DFT results

At the PET-OMat-S (machine-learned potential) level, the neutral point defect v_Ca (8-fold site) in triclinic intermetallic Ca₃IrSn₃ (P-1) (relative to the pure elements, supercell of 28 atoms) shows an E_form of 2.48 eV.
According to r²SCAN, the point defect Pb_Ag (site 1 of 5) in tetragonal intermetallic Au₃Ag₁₂Cu (P4/mmm) (1 of 24 replaced) (remark: doubtful: the k-mesh, or the interpolation on it, may be too coarse) has a unit cell dimension a of 4.076 Å and a unit-cell parameter c of 16.65 Å.
According to HSE, the (010) surface of LiO3 (Imm2) (5.0 Å film) has a work function of 6.67 eV.
According to GGA-PBEsol, tetragonal vanadium niobium tantalum carbide (V₂NbTa₂C₅) (I4/mmm) (remark: without LO-TO splitting) has a maximum zone-center phonon frequency (no LO-TO splitting) of 738 1/cm.
According to GGA-PBEsol, a (110) film of intermetallic VPt₃Zn₂ (approximately 8 Å in thickness, {110}-oriented with respect to the parent tetragonal axes) has a unit cell dimension a of 3.911 Å, a b lattice parameter of 10.93 Å, a mean NN distance of 2.598 Å and a thickness d from the bottommost to the topmost atom of 6.252 Å.
At the PET-OMAD-S (machine-learned potential) level, the (10-10) surface of Mg2Ag3In (P-3m1) (4.1 Å film) shows a surface energy of 1.01 J m⁻².
According to GGA-PBEsol, RbK2I3 (P-3m1) has a formation enthalpy of -1.63 eV per atom.
At the r²SCAN level, a neutral O vacancy in PbHfO3 (R3m) (35-atom cell, from the pure elements) shows an E_form of 5.56 eV.